transition-state theory on rev-vdW-DF2//r²SCAN+rVV10 predicts that the reaction Ru(tmm)(CO)3 → C7H5O3Ru* + H* (by C-H scission; Ru(tmm)(CO)3 = tricarbonyl(trimethylenemethane)ruthenium) at a full inhibitor layer of butanoic acid (bound by nPrCOOH → C4H7O2* + ½ H2; 6.3 per nm²), less one molecule per cell, on Ru(0001) (clean surface) (1.57 nm² cell, gas at 10 Pa) (remark: not checked against measurements; from a constrained structure, not a true saddle; the inhibitors move aside, over an unknown barrier; the top may be a constrained point on the way into the layer; with estimated vibrations) has an activation energy of the reaction from the adsorbed state, from the local Arrhenius slope at 250 °C of 2.18 eV, a log10 of the rate constant from the adsorbed state in s⁻¹ at 250 °C of -8.9, a log k_b (base 10, backward reaction, s⁻¹) at 250 °C of 3.7 and a log10 of the reactive sticking probability at 250 °C of -24.8.
r²SCAN+rVV10 predicts that MoCl5 adsorbed on H-terminated Co(0001) with one H atom in every fcc hollow (0.84 nm² cell) (remark: a structure isn't fully relaxed; the adsorbed molecule has a nearly broken bond) has a d_min(Cl_molecule–Co_surface) of 2.46 Å, a max. Δd/d_0 of the molecule's Mo-Cl bonds on adsorption of 21 % and a net Bader charge on the adsorbed molecule of -0.62 e.